DFT results

At the r2SCAN level, an O atom (bonded to 1 In and 2 Ga; 3.96 Å from the defect) at interstitial H (charge -1; as H on metal; nearest metals Zn at 1.6 Å, In at 2.1 Å, Zn at 2.8 Å, In at 3.0 Å and Ga at 3.3 Å) in amorphous InGaZnO4 (remark: not checked against measurements; a learned potential made the glass; usually not the lowest form at this charge; without the cell's charged background, about 0.2 eV higher per unit of positive charge; with the core hole its sign may differ) shows an initial-state chemical shift of the O 1s binding energy from its mean in the defect-free film of -0.28 eV and an initial-state chemical shift of the O 1s XPS binding energy from the same atom's defect-free value of -0.04 eV.